PBE predicts that Ti2NbHfO8 (Cmm2) (remark: doubtful) has a density of states N(E) averaged over approximately E_F ± 0.4 eV of 0.331 states/eV per atom and a near-E_F spin polarization of 49.06 %.